| formula | case | functional | remark | result |
|---|---|---|---|---|
| vacant O site near the boundary between non-crystalline SiO2 and non-crystalline InGaZnO4 (model 2) | 4.4 Å from interface 2 in a-InGaZnO4, coordinated by 1 Ga, 1 In and 1 Zn | HISS | one site in one model; a metastable level in HSE06; the glass itself may hold the carrier; a nearby site is lower; a lower state of another sort isn't counted; the same calculation in HSE06 missed its lab check | transition level above valence band of amorphous InGaZnO4 (+1/0) 2.88 eV |
| an O vacancy near the interface of amorphous Al2O3 on amorphous InGaZnO4 | 2.4 Å into the amorphous InGaZnO4 from interface 1, at a site bonded to 2 Ga + 1 Zn | HSE06 | one site in one model; one charge is only metastable; the glass itself may hold the carrier; a nearby site is lower; a lower state of another sort isn't counted; not converged with the cell's size; a lower structure may be missing; this method missed its lab check | transition level above valence band of amorphous InGaZnO4 (+2/+1) 2.96 eV; transition level below conduction band of amorphous InGaZnO4 (+2/+1) -0.34 eV; transition level above valence band of amorphous Al2O3 (+2/+1) 2.55 eV; transition level below conduction band of amorphous Al2O3 (+2/+1) 2.89 eV; transition level above valence band of amorphous InGaZnO4 (+2/0) 2.66 eV; transition level below conduction band of amorphous InGaZnO4 (+2/0) -0.03 eV |